DFT results

With r2SCAN+rVV10, we obtain for Ba3Mn2Cd4Sb6 (space group I4/mmm, No. 139) an electron effective mass m* of 0.25 mₑ.

Calculations on K2NiF4-type calcium orthogermanate with DFT-r2SCAN yield an electron effective mass m* of 0.45 mₑ.